Simulation summary

DFT-PBE run on tetragonal Sr2TiRuO6 [#127], (001) biaxial strain, ε∥ = +2%, ε⊥ = 0 finished: calculated bandgap = 0.00 eV